Computed values

| Crystal | System | Functional | Remark | Result |
|---|---|---|---|---|
| CH3CH2OH on PF3-precovered Mo(110) (3.6 PF3/nm²) | slab area 1.12 × 10⁻¹⁴ cm² per cell | rev-vdW-DF2 | this method missed its lab check on clean surfaces | ΔE_ads (negative for stable adsorption) -1.27 eV; adsorption energy penalty vs. the clean surface (positive = weaker binding) -0.35 eV |
| WF6 on a GaN(10-10) slab terminated by one NH2 per top Ga atom and one H per top N atom | adsorbed without dissociation, 1.01/nm² | RPBE-D3//r2SCAN+rVV10 | not checked against measurements; a bond of the surface opens | binding energy to the surface (negative if bound) -1.09 eV |